Computed values

## InGaZnO4 in a low-density amorphous state at 5.24 g/cm³, O atom (of a hydroxyl; neighbours Zn at 2.03 Å (which has 4 O), Zn at 2.11 Å (4 O), Zn at 2.12 Å (4 O); H at 0.971 Å; 0.97 Å from the defect) at interstitial H (charge +1; as a hydroxyl; nearest metals Zn at 2.5 Å, Zn at 2.6 Å, Zn at 2.6 Å, In at 2.7 Å and In at 3.2 Å), 1 eV broadening, energies calibrated against the measured ZnO peak
LAK with a full core hole on r2SCAN geometries results
remark: not checked against measurements; a learned potential made the glass; includes a lasting rearrangement of the glass
O K-edge absorption intensity at the top of peak 1 of 2 (as a cross section): 1.30 Mb
σ_abs at O K-edge peak 2 of 2: 1.18 Mb